Relaxed structures from a DFT study of a Ge dangling bond (backed by two Ge and one O) near the interface of Al2O3 on Ge(001)

They can include metastable forms and reference structures, such as a clean host or a free molecule. Learned potentials proposed many of the starting structures, and made any amorphous part.

A reaction's end (Al52Ge96H5O91, net moment 1 μB), relaxed in r2SCAN:
244
Lattice="11.3521 0 0 0 11.3521 0 0.9681 0.4424 29.8057" pbc="T T T"
O 8.508 8.744 0.081
Ge 5.022 10.571 0.406
Ge 2.059 1.952 0.509
Ge 4.392 4.22 0.469
Ge 7.472 1.418 0.675
Ge 10.593 4.877 0.714
Ge 1.073 6.534 0.806
Ge 7.455 7.437 0.84
Ge 9.872 9.702 0.87
Ge 3.363 0.323 1.874
Ge 5.979 2.937 1.898
Ge 0.303 3.037 1.898
Ge 3.086 5.742 1.934
Ge 5.834 8.807 1.968
Ge 8.86 5.855 2.093
Ge 0.248 8.474 2.051
Ge 8.776 0.066 2.172
Ge 1.768 10.122 3.19
Ge 7.349 4.409 3.347
Ge 4.476 7.257 3.312
Ge 10.294 1.556 3.359
Ge 1.773 4.307 3.442
Ge 4.646 1.6 3.482
Ge 7.345 10.005 3.527
Ge 10.203 7.238 3.606
Ge 0.385 0.144 4.737
Ge 8.827 2.986 4.748
Ge 5.956 5.866 4.749
Ge 3.104 8.695 4.733
Ge 0.34 5.759 4.843
Ge 6.001 0.143 4.888
Ge 3.18 2.954 4.885
Ge 8.791 8.657 4.955
Ge 7.45 1.577 6.237
Ge 4.588 4.441 6.224
Ge 10.24 4.374 6.219
Ge 1.729 7.254 6.206
Ge 4.54 10.062 6.215
Ge 10.283 10.12 6.219
Ge 1.75 1.521 6.253
Ge 7.366 7.206 6.279
Ge 0.318 2.978 7.62
Ge 6.024 3.015 7.624
Ge 8.844 5.801 7.642
Ge 3.169 5.855 7.633
Ge 0.317 8.665 7.628
Ge 5.969 8.673 7.644
Ge 3.174 0.122 7.656
Ge 8.876 0.175 7.656
Ge 4.615 1.569 9.037
Ge 1.749 4.405 9.036
Ge 1.746 10.062 9.045
Ge 7.424 10.088 9.049
Ge 10.273 1.602 9.072
Ge 7.449 4.395 9.067
Ge 10.26 7.236 9.061
Ge 4.574 7.264 9.065
Ge 0.377 0.189 10.415
Ge 3.185 2.98 10.439
Ge 6.038 5.853 10.425
Ge 6.053 0.192 10.482
Ge 8.844 2.986 10.506
Ge 0.364 5.838 10.478
Ge 3.147 8.661 10.472
Ge 8.848 8.671 10.47
Ge 4.62 4.432 11.799
Ge 4.571 10.111 11.832
Ge 10.28 10.178 11.794
Ge 1.801 1.54 11.888
Ge 10.312 4.381 11.889
Ge 7.418 7.239 11.899
Ge 1.756 7.274 11.939
Ge 7.449 1.596 11.979
Ge 3.267 5.828 13.244
Ge 5.96 8.707 13.24
Ge 11.728 8.885 13.225
Ge 11.723 2.917 13.3
Ge 5.978 3.075 13.297
Ge 8.911 5.824 13.287
Ge 3.204 11.475 13.349
Ge 8.973 11.535 13.334
Ge 10.243 7.484 14.53
Ge 1.888 4.319 14.607
Ge 7.424 10.119 14.583
Ge 4.672 1.538 14.728
Ge 7.503 4.379 14.748
Ge 4.603 7.277 14.719
Ge 10.516 1.428 14.889
Ge 1.745 10.161 14.875
Ge 0.592 6.128 15.542
H 9.65 2.491 15.623
Ge 6.465 0.485 15.956
Ge 6.356 6.123 15.987
Ge 8.627 8.625 16.03
Ge 2.908 8.403 16.099
Ge 3.159 2.856 16.153
Ge 7.72 2.581 16.468
Ge 0.77 0.413 16.605
O 1.729 7.064 16.635
O 7.648 7.204 16.656
O 11.059 5.696 17.102
O 1.811 1.996 17.156
H 10.101 5.795 17.164
O 6.276 3.177 17.413
O 9.125 9.509 17.423
H 5.986 11.505 17.358
O 3.563 9.192 17.485
O 3.601 3.673 17.655
O 5.828 5.906 17.719
O 8.624 2.366 18.074
O 11.676 11.039 18.104
O 6.462 9.114 18.159
Al 5.201 4.317 18.424
Al 0.731 6.607 18.431
Al 1.766 3.201 18.61
Al 6.575 7.354 18.623
Al 4.776 9.184 18.688
O 1.636 5.084 18.826
O 1.022 8.218 18.945
Al 6.98 2.429 19.043
Al 8.335 9.366 19.015
O 11.348 3.057 19.054
O 5.724 1.278 19.226
Al 11.633 9.729 19.328
O 8.11 7.583 19.444
O 10.622 6.134 19.515
Al 9.812 2.211 19.584
O 5.039 7.698 19.608
O 6.553 3.985 19.745
O 4.33 4.844 19.861
O 10.009 9.18 19.897
O 4.433 10.392 19.932
O 7.651 10.648 20.052
O 2.473 3.04 20.23
Al 11.131 4.545 20.166
Al 5.979 11.304 20.24
Al 2.661 4.978 20.338
O 8.048 1.882 20.379
Al 9.754 7.446 20.407
O 10.203 0.678 20.577
O 1.322 10.627 20.671
O 9.725 3.68 20.791
O 2.91 6.62 21.101
Al 3.066 10.475 21.089
Al 5.58 4.442 21.17
O 1.045 4.965 21.343
Al 4.495 7.511 21.297
Al 8.494 11.634 21.378
Al 11.586 0.395 21.64
Al 8.348 3.079 21.679
O 5.62 6.136 21.734
O 11.151 7.422 21.783
Al 2.688 2.395 21.866
O 8.743 6.984 21.877
O 3.418 0.651 22.011
Al 1.367 6.627 21.964
O 3.488 9.005 22.018
O 6.235 11.53 22.007
O 4.532 3.296 22.073
O 6.209 8.517 22.135
O 0.935 1.861 22.306
Al 7.037 6.985 22.326
O 7.206 4.197 22.369
O 8.745 1.624 22.618
O 8.464 10.312 22.7
Al 4.871 0.601 23.073
Al 10.013 7.105 23.1
Al 6.729 9.861 23.146
O 11.238 10.864 23.159
O 2.534 3.233 23.497
O 1.71 6.696 23.625
Al 4.253 3.454 23.824
Al 3.826 9.068 23.773
O 5.082 10.382 23.886
Al 0.86 2.671 24.046
O 7.352 6.428 23.988
Al 9.727 10.237 23.997
Al 7.072 4.573 24.131
O 9.959 8.448 24.221
O 4.798 1.827 24.325
Al 8.824 1.813 24.328
O 10.359 5.774 24.251
O 10.254 2.878 24.433
O 4.422 7.597 24.383
O 5.266 4.763 24.539
O 7.337 2.752 24.607
O 2.558 10.007 24.645
Al 1.017 10.897 24.562
Al 12.109 5.906 24.744
O 7.109 9.11 24.863
O 8.994 11.546 25.029
O 1.287 1.217 25.052
O 0.842 4.216 25.185
Al 9.91 4.386 25.406
Al 4.881 6.341 25.441
Al 7.625 7.46 25.402
O 11.193 10.058 25.598
O 8.132 4.703 25.698
Al 10.698 8.243 25.968
Al 5.149 1.464 26.067
O 11.992 6.959 26.164
O 6.552 11.723 26.209
Al 6.398 9.965 26.301
Al 7.276 3.237 26.366
O 9.026 7.623 26.443
Al 3.218 10.13 26.371
O 3.702 0.561 26.456
O 6.314 6.879 26.485
O 2.75 3.078 26.642
O 3.75 5.865 26.714
Al 2.105 1.423 26.757
O 5.621 2.977 26.842
Al 8.367 11.664 26.772
O 8.488 2.137 26.936
Al 0.898 3.82 26.962
O 2.737 8.488 26.961
O 4.853 9.585 26.972
O 10.435 4.037 27.059
O 1.677 10.955 27.229
Al 2.131 6.812 27.273
O 7.891 9.947 27.353
Al 11.247 10.565 27.447
O 11.923 2.148 27.492
Al 3.464 4.323 27.599
O 9.963 11.732 27.599
O 10.698 8.899 27.675
Al 10.128 2.264 27.777
O 1.77 5.062 27.868
Al 8.968 8.656 27.974
Al 6.383 6.813 28.29
Al 3.869 8.598 28.433
O 6.235 5.169 28.86
O 7.988 7.441 28.916
H 5.534 10.526 28.864
O 2.607 1.349 28.978
O 2.545 7.307 28.968
Al 2.125 11.029 28.997
O 5.236 7.778 29.081
H 10.967 5.052 29.152
O 11.76 10.794 29.306
O 9.612 2.602 29.441
O 3.953 3.758 29.352
O 3.283 9.905 29.455
O 7.323 0.742 29.638

A reaction's end (Al52Ge96H5O91, net moment 1 μB), relaxed in HSE06:
244
Lattice="11.3521 0 0 0 11.3521 0 0.9681 0.4424 29.8057" pbc="T T T"
O 8.53 8.745 0.081
Ge 5.008 10.567 0.436
Ge 2.055 1.96 0.528
Ge 4.385 4.236 0.484
Ge 7.463 1.431 0.67
Ge 10.599 4.888 0.741
Ge 1.076 6.555 0.81
Ge 7.467 7.455 0.82
Ge 9.876 9.713 0.863
Ge 3.349 0.323 1.898
Ge 5.971 2.944 1.914
Ge 0.308 3.049 1.929
Ge 3.077 5.753 1.956
Ge 5.841 8.805 1.982
Ge 8.847 5.866 2.1
Ge 0.239 8.486 2.071
Ge 8.778 0.083 2.17
Ge 1.755 10.133 3.219
Ge 4.472 7.266 3.332
Ge 10.287 1.567 3.382
Ge 7.338 4.418 3.364
Ge 4.636 1.607 3.5
Ge 1.765 4.324 3.469
Ge 7.343 10.021 3.534
Ge 10.188 7.244 3.62
Ge 0.364 0.147 4.774
Ge 8.805 2.989 4.776
Ge 5.937 5.866 4.777
Ge 3.087 8.697 4.759
Ge 5.987 0.144 4.907
Ge 3.167 2.961 4.907
Ge 0.317 5.762 4.869
Ge 8.774 8.666 4.971
Ge 1.704 7.258 6.233
Ge 4.523 10.065 6.239
Ge 1.735 1.534 6.283
Ge 7.424 1.579 6.268
Ge 4.567 4.443 6.256
Ge 10.218 4.374 6.252
Ge 7.345 7.216 6.299
Ge 10.258 10.122 6.251
Ge 3.145 0.117 7.689
Ge 8.843 0.17 7.69
Ge 0.286 2.969 7.67
Ge 5.987 3.006 7.663
Ge 8.807 5.8 7.671
Ge 3.135 5.852 7.662
Ge 0.282 8.66 7.664
Ge 5.935 8.666 7.68
Ge 4.572 1.562 9.085
Ge 10.241 1.58 9.119
Ge 1.713 4.412 9.079
Ge 7.41 4.393 9.095
Ge 10.215 7.234 9.099
Ge 4.534 7.256 9.101
Ge 1.709 10.063 9.076
Ge 7.389 10.082 9.083
Ge 6.004 0.168 10.528
Ge 3.117 2.96 10.496
Ge 8.81 2.985 10.529
Ge 5.988 5.837 10.467
Ge 11.655 5.828 10.528
Ge 3.092 8.651 10.506
Ge 8.79 8.656 10.522
Ge 11.68 11.504 10.487
Ge 4.561 4.417 11.835
Ge 10.26 4.362 11.938
Ge 7.361 7.22 11.949
Ge 4.516 10.085 11.87
Ge 10.247 10.117 11.871
Ge 1.714 1.532 11.967
Ge 7.427 1.581 11.989
Ge 1.691 7.278 11.977
Ge 5.945 3.052 13.315
Ge 3.143 5.776 13.277
Ge 8.871 5.819 13.332
Ge 5.883 8.673 13.3
Ge 11.606 2.899 13.421
Ge 11.593 8.751 13.372
Ge 3.149 11.461 13.385
Ge 8.933 11.523 13.375
Ge 7.38 10.097 14.589
Ge 4.635 1.525 14.735
Ge 1.703 4.406 14.692
Ge 4.487 7.207 14.725
Ge 7.499 4.334 14.752
Ge 10.263 7.246 14.763
Ge 1.676 10.129 14.875
Ge 10.196 1.601 15.042
Ge 6.432 0.475 15.963
Ge 6.287 6.063 15.996
Ge 8.587 8.58 16.012
Ge 3.06 2.849 16.067
Ge 11.626 5.758 16.161
Ge 2.808 8.344 16.18
Ge 7.832 2.493 16.442
Ge 0.623 0.433 16.578
O 7.338 7.375 16.636
O 1.638 7.072 16.815
O 1.764 1.906 17.075
H 5.924 11.473 17.348
O 6.341 3.105 17.393
O 3.616 9.184 17.446
O 9.082 9.5 17.382
O 3.559 3.557 17.629
O 5.766 5.848 17.705
O 8.635 5.033 17.769
O 8.652 2.184 18.062
H 9.373 5.54 18.139
O 11.722 10.984 18.074
O 6.475 9.203 18.263
Al 5.215 4.229 18.382
H 8.089 4.809 18.534
Al 0.949 6.72 18.518
Al 6.593 7.381 18.524
Al 1.832 3.141 18.574
Al 4.773 9.193 18.7
O 1.657 5.062 18.85
Al 7.017 2.361 19.019
O 11.404 3.023 18.986
Al 8.336 9.379 18.991
O 1.203 8.279 19.17
O 5.744 1.253 19.265
O 10.707 6.177 19.355
O 8.13 7.579 19.387
Al 11.684 9.757 19.375
Al 9.852 2.2 19.534
O 5.041 7.673 19.555
O 6.616 3.962 19.692
O 4.361 4.753 19.83
O 10.047 9.168 19.84
Al 11.22 4.553 20.034
O 4.44 10.381 19.954
O 7.711 10.661 20.069
O 2.487 2.995 20.227
Al 6.018 11.258 20.242
Al 2.704 4.91 20.349
Al 9.785 7.445 20.341
O 8.091 1.888 20.38
O 10.255 0.688 20.557
O 9.769 3.717 20.675
O 1.348 10.673 20.693
Al 5.633 4.416 21.125
O 2.96 6.555 21.095
Al 3.082 10.459 21.105
O 1.057 4.951 21.304
Al 4.525 7.485 21.253
Al 8.549 11.653 21.365
Al 8.434 3.102 21.636
Al 11.613 0.426 21.651
O 5.664 6.117 21.675
O 11.161 7.375 21.718
O 8.772 6.982 21.824
Al 2.72 2.369 21.871
Al 1.39 6.607 21.919
O 3.438 0.635 22.029
O 3.502 8.971 22.012
O 6.251 11.49 22.016
O 4.581 3.29 22.056
O 6.23 8.5 22.113
O 0.966 1.877 22.323
O 7.272 4.206 22.323
Al 7.069 6.974 22.28
O 8.836 1.651 22.59
O 8.494 10.322 22.683
Al 4.892 0.572 23.076
Al 10.04 7.096 23.056
Al 6.75 9.856 23.113
O 11.271 10.874 23.155
O 2.585 3.23 23.489
O 1.693 6.711 23.583
Al 4.306 3.44 23.799
Al 3.843 9.04 23.767
O 7.383 6.428 23.948
O 5.098 10.352 23.883
Al 0.902 2.681 24.044
Al 9.758 10.235 23.967
Al 7.108 4.575 24.086
O 10.378 5.776 24.23
O 10.003 8.445 24.18
O 4.827 1.81 24.314
Al 8.873 1.821 24.305
O 10.299 2.887 24.424
O 4.424 7.573 24.396
O 7.373 2.753 24.546
O 5.303 4.754 24.522
O 2.582 10.005 24.641
Al 1.043 10.901 24.561
Al 12.123 5.917 24.721
O 7.128 9.1 24.836
O 1.317 1.223 25.048
O 9.031 11.546 24.992
O 0.88 4.23 25.172
Al 9.93 4.389 25.383
Al 4.897 6.319 25.442
Al 7.634 7.45 25.371
O 11.216 10.055 25.585
O 8.153 4.697 25.657
Al 10.713 8.245 25.936
Al 5.175 1.453 26.056
O 12.016 6.973 26.138
O 6.579 11.714 26.172
Al 7.306 3.22 26.3
Al 6.411 9.96 26.265
O 9.038 7.623 26.405
Al 3.239 10.139 26.363
O 3.715 0.574 26.463
O 6.335 6.866 26.472
O 2.753 3.089 26.678
O 3.762 5.865 26.725
Al 8.395 11.653 26.719
Al 2.113 1.432 26.751
O 5.676 2.951 26.816
O 8.529 2.126 26.854
Al 0.903 3.829 26.948
O 10.447 4.047 27.037
O 2.753 8.502 26.966
O 4.871 9.598 26.956
O 1.686 10.967 27.222
Al 2.138 6.831 27.268
O 7.906 9.946 27.318
Al 11.256 10.56 27.431
O 11.924 2.157 27.475
Al 3.432 4.351 27.629
O 10.698 8.896 27.649
O 9.973 11.727 27.58
Al 10.132 2.263 27.747
O 1.755 5.086 27.863
Al 8.971 8.652 27.932
Al 6.386 6.82 28.28
Al 3.876 8.612 28.429
O 6.234 5.194 28.892
O 7.994 7.459 28.904
H 5.536 10.512 28.892
O 2.58 1.358 29.013
O 2.545 7.318 28.972
Al 2.128 11.035 28.987
O 5.242 7.79 29.065
H 10.983 5.043 29.176
O 11.767 10.775 29.294
O 9.568 2.597 29.397
O 3.944 3.773 29.376
O 3.289 9.918 29.448
O 7.292 0.75 29.691

A reaction's end (Al52Ge96H5O91, net moment 1 μB), relaxed in HSE06:
244
Lattice="11.3521 0 0 0 11.3521 0 0.9681 0.4424 29.8057" pbc="T T T"
O 8.522 8.742 0.082
Ge 5.016 10.562 0.43
Ge 2.059 1.957 0.517
Ge 4.385 4.228 0.474
Ge 7.46 1.421 0.67
Ge 10.601 4.88 0.731
Ge 1.076 6.546 0.807
Ge 7.467 7.447 0.832
Ge 9.874 9.707 0.86
Ge 3.357 0.322 1.884
Ge 5.974 2.94 1.901
Ge 0.316 3.045 1.916
Ge 3.086 5.75 1.94
Ge 5.849 8.807 1.983
Ge 8.86 5.861 2.096
Ge 0.248 8.483 2.053
Ge 8.781 0.077 2.164
Ge 1.77 10.125 3.195
Ge 7.349 4.411 3.347
Ge 4.482 7.26 3.317
Ge 10.299 1.56 3.361
Ge 4.646 1.603 3.487
Ge 1.78 4.318 3.453
Ge 7.357 10.015 3.532
Ge 10.205 7.243 3.608
Ge 0.385 0.143 4.739
Ge 8.827 2.989 4.749
Ge 3.107 8.698 4.736
Ge 0.342 5.766 4.848
Ge 5.958 5.866 4.753
Ge 6.006 0.148 4.891
Ge 3.184 2.959 4.893
Ge 8.796 8.663 4.96
Ge 7.455 1.581 6.242
Ge 4.593 4.444 6.231
Ge 10.242 4.377 6.219
Ge 1.734 7.258 6.211
Ge 4.545 10.065 6.215
Ge 10.289 10.123 6.226
Ge 1.75 1.521 6.253
Ge 7.368 7.209 6.279
Ge 0.317 2.976 7.621
Ge 6.028 3.016 7.63
Ge 8.845 5.803 7.643
Ge 3.171 5.857 7.637
Ge 0.32 8.666 7.634
Ge 5.97 8.674 7.647
Ge 3.175 0.122 7.657
Ge 8.878 0.175 7.661
Ge 4.614 1.569 9.036
Ge 1.751 4.401 9.034
Ge 1.75 10.063 9.05
Ge 10.272 1.604 9.077
Ge 7.453 4.397 9.071
Ge 10.262 7.236 9.063
Ge 4.574 7.267 9.071
Ge 7.426 10.087 9.053
Ge 0.379 0.191 10.418
Ge 3.185 2.977 10.44
Ge 6.04 5.854 10.428
Ge 6.049 0.191 10.482
Ge 8.841 2.986 10.513
Ge 0.363 5.83 10.476
Ge 3.146 8.659 10.481
Ge 8.85 8.668 10.475
Ge 4.623 4.43 11.798
Ge 4.572 10.111 11.837
Ge 10.285 10.177 11.794
Ge 1.804 1.54 11.891
Ge 10.315 4.375 11.895
Ge 7.422 7.235 11.905
Ge 1.752 7.262 11.939
Ge 7.442 1.593 11.981
Ge 3.268 5.822 13.244
Ge 5.963 8.705 13.243
Ge 11.733 8.88 13.224
Ge 11.72 2.908 13.306
Ge 5.974 3.073 13.302
Ge 8.914 5.819 13.293
Ge 8.979 11.541 13.328
Ge 3.201 11.473 13.352
Ge 10.239 7.488 14.531
Ge 1.883 4.321 14.608
Ge 7.429 10.128 14.573
Ge 4.657 1.549 14.732
Ge 4.6 7.275 14.717
Ge 7.499 4.379 14.755
Ge 10.522 1.411 14.893
Ge 1.734 10.168 14.873
Ge 0.595 6.138 15.547
H 9.653 2.49 15.604
Ge 6.461 0.493 15.943
Ge 6.353 6.127 15.998
Ge 8.62 8.631 16.031
Ge 2.907 8.408 16.092
Ge 3.152 2.87 16.169
Ge 7.71 2.585 16.473
Ge 0.784 0.417 16.624
O 1.733 7.074 16.62
O 7.638 7.218 16.639
O 11.068 5.707 17.105
O 1.819 2.019 17.176
H 10.114 5.795 17.176
H 5.988 11.485 17.34
O 6.276 3.18 17.419
O 9.117 9.502 17.425
O 3.58 9.181 17.473
O 3.615 3.696 17.65
O 5.844 5.908 17.729
O 8.622 2.373 18.065
O 11.685 11.023 18.108
O 6.462 9.114 18.178
Al 5.204 4.32 18.431
Al 0.725 6.601 18.445
Al 1.757 3.209 18.624
Al 6.572 7.358 18.637
Al 4.773 9.181 18.691
O 1.637 5.084 18.828
O 1.02 8.209 18.948
Al 6.977 2.419 19.038
Al 8.341 9.359 19.018
O 11.342 3.061 19.066
O 5.745 1.247 19.207
Al 11.637 9.719 19.33
O 8.111 7.579 19.447
O 10.618 6.128 19.518
Al 9.806 2.215 19.59
O 5.035 7.698 19.612
O 6.539 3.966 19.754
O 4.33 4.849 19.867
O 10.014 9.169 19.896
O 4.434 10.387 19.935
O 7.664 10.64 20.059
O 2.473 3.046 20.236
Al 11.124 4.543 20.174
Al 5.991 11.287 20.235
Al 2.661 4.978 20.338
O 8.053 1.878 20.371
Al 9.753 7.441 20.412
O 10.21 0.684 20.584
O 1.327 10.62 20.676
O 9.714 3.68 20.791
O 2.904 6.617 21.106
Al 3.071 10.472 21.093
Al 5.574 4.443 21.174
O 1.043 4.962 21.34
Al 4.489 7.507 21.298
Al 8.502 11.633 21.376
Al 11.595 0.393 21.64
Al 8.336 3.077 21.672
O 5.618 6.137 21.734
O 11.143 7.408 21.784
Al 2.694 2.395 21.87
O 8.739 6.987 21.882
O 3.424 0.65 22.007
Al 1.36 6.618 21.964
O 3.493 9.002 22.023
O 6.233 11.517 22.002
O 4.528 3.297 22.075
O 6.209 8.512 22.141
O 0.946 1.855 22.309
Al 7.033 6.983 22.33
O 7.2 4.202 22.361
O 8.736 1.626 22.611
O 8.467 10.313 22.697
Al 4.873 0.594 23.067
Al 10.01 7.102 23.103
Al 6.732 9.86 23.14
O 11.249 10.863 23.159
O 2.54 3.226 23.501
O 1.695 6.687 23.622
Al 4.258 3.446 23.824
Al 3.835 9.065 23.777
O 5.088 10.379 23.884
Al 0.866 2.667 24.044
O 7.347 6.425 23.99
Al 9.736 10.235 23.984
Al 7.068 4.572 24.124
O 9.964 8.449 24.217
O 4.801 1.819 24.319
Al 8.83 1.814 24.32
O 10.355 5.774 24.255
O 10.262 2.875 24.418
O 4.413 7.592 24.394
O 5.262 4.758 24.541
O 7.339 2.752 24.58
O 2.567 10.012 24.646
Al 1.023 10.896 24.565
Al 12.1 5.907 24.747
O 7.106 9.104 24.858
O 9.006 11.542 25.009
O 1.29 1.218 25.051
O 0.838 4.216 25.181
Al 9.91 4.375 25.395
Al 4.875 6.336 25.447
Al 7.615 7.457 25.401
O 11.2 10.055 25.593
O 8.133 4.692 25.682
Al 10.692 8.245 25.96
Al 5.157 1.456 26.06
O 11.991 6.969 26.158
O 6.561 11.717 26.189
Al 7.285 3.221 26.336
Al 6.396 9.964 26.29
O 9.019 7.623 26.434
Al 3.22 10.139 26.371
O 3.7 0.573 26.46
O 6.309 6.876 26.488
O 2.739 3.088 26.663
O 3.741 5.868 26.723
Al 8.376 11.654 26.742
Al 2.101 1.431 26.752
O 5.647 2.954 26.832
O 8.508 2.125 26.882
Al 0.887 3.822 26.956
O 10.429 4.035 27.048
O 2.738 8.499 26.964
O 4.852 9.597 26.965
O 1.675 10.965 27.222
Al 2.125 6.827 27.271
O 7.89 9.949 27.339
Al 11.246 10.564 27.438
O 11.915 2.151 27.482
Al 3.426 4.345 27.619
O 9.961 11.728 27.588
O 10.686 8.902 27.662
Al 10.122 2.259 27.759
O 1.746 5.077 27.863
Al 8.96 8.658 27.959
Al 6.375 6.822 28.292
Al 3.863 8.608 28.431
O 6.233 5.188 28.881
O 7.981 7.458 28.918
H 5.534 10.498 28.893
O 2.581 1.357 29
O 2.537 7.314 28.969
Al 2.12 11.037 28.988
O 5.227 7.786 29.075
H 10.977 5.037 29.17
O 11.759 10.783 29.294
O 9.574 2.596 29.41
O 3.941 3.769 29.364
O 3.277 9.916 29.447
O 7.298 0.743 29.673
